Experimentally, bulk In (phase not stated) has a band gap of 0 eV (a metal, no gap). We ran PBE+D3(BJ) on the (001) face of In in Cmce (slab thickness = 12.6 Å) and found that its calculated band gap Eg is 0.00 eV.

We ran PBE on a sheet of Ge4H (chlorine replacing the outermost hydrogen) and found that its calculated band gap Eg is 0.27 eV.